DFT results

We ran HSE06 on pyrochlore lead pyrotantalate and found that its net magnetic moment μ is 0.00 μB per atom. When Th3P4-type Th3As4 (temperature: 600, bands: hse06, carriers: electrons, doping: 19) is calculated with perturbation theory (r2SCAN), the ε∞ used in AMSET is 19.9. We ran r2SCAN+rVV10 on (HF)3(NF3) (P1, triclinic) and found that its formation energy from the elements is -1.22 eV/atom. We ran r2SCAN on Al3NbO6 (R3m, rhombohedral) (temperature: 300, grain: 20) and found that its proportion of heat-carrying phonon scattering due to four-phonon interactions in an r2SCAN BTE calculation at 300 K is 5 % and its cutoff MFP giving half of the total lattice thermal conductivity at 300 K by the BTE with the r2SCAN meta-GGA is 25.5 nm.